DFT results

C1 Ge1 Pb6 (space group Cmm2, orthorhombic) was studied in DFT-HSE06 (remark: doubtful: it includes the strain energy of another functional's geometry), where its formation energy equals 0.47 eV/atom.
Within rVV10, Br4 C6 F8 N2 O6 (space group P-1, triclinic) is found to have a shear modulus (Hill average) of 3.22 GPa, a Young's modulus (Hill average) of 8.65 GPa and a Poisson's ratio (Hill average) of 0.343.
Within EAM (force field), CoAg4Cu3 (space group Pm) is found to have a bulk modulus of 120 GPa.
WCo5PtAl (space group Amm2) was studied in DFT (LDA) (remark: doubtful: it includes the strain energy of another functional's geometry), where its formation energy equals -0.19 eV/atom.
Within DFT-PBEsol, Cu2 Hg1 Se2 Te2 Ti1 (space group C2, monoclinic) is found to have a volume of 25.3 Å³/atom.
Within SevenNet-0 (machine-learned potential), Y2AlBN4 (space group P-6m2) is found to have a volume of 14.0 Å³/atom.
Ag1 Cs2 F6 Rb1 (space group Fm-3m, cubic) was studied in DFT-PBEsol, where its formation energy equals -2.10 eV/atom.
Within DFT-r2SCAN, Ga1 Mg1 Ni2 (space group Pm-3m, cubic) is found to have a theoretical band gap of 0.00 eV.
Within PET-OMat-S (machine-learned potential), In1 Mo3 O9 (space group P6mm, hexagonal) is found to have a volume of 14.8 Å³/atom.
Au1 Pd5 (space group Cmmm, orthorhombic) was studied in MACE-MPA-0 (machine-learned potential), where its formation energy equals -0.03 eV/atom.
Within DFT-r2SCAN, Ag1 Cd2 Ga1 O4 (space group Ama2, orthorhombic) is found to have a reflectance at 589 nm of 11.87 %, a refractive index at 589 nm of 1.957, an extinction coefficient at 589 nm of 0.372, a refractive index at 193 nm of 1.866 and an extinction coefficient at 193 nm of 0.649.
Within DFT-HSE06, C2 Ca1 O6 Sn1 (space group R-3, rhombohedral) (+3% biaxial strain in the (0001) plane) is found to have a theoretical smallest direct gap of 5.045 eV, a hole mass (harmonic mean over directions) of 2.618 m_e, an energy relative to the unstrained cell of 7.689 meV/atom and a mean in-plane stress, positive in tension of 3.264 GPa.
N4 Na2 Ti1 W1 (space group I-4, tetragonal) was studied in DFT-r2SCAN, where its formation energy equals -0.96 eV/atom.
Fe5 Sc1 Ta4 (space group P4/mmm, tetragonal) was studied in WC, where its theoretical band gap equals 0.00 eV.
Sc3Au2Si4 (space group C2/m) was studied in DFT-PBEsol, where its formation energy equals -0.74 eV/atom.
As4 Ca3 Zn2 (space group C2/m, monoclinic) was studied in PET-OMat-S (machine-learned potential), where its formation energy equals -0.83 eV/atom.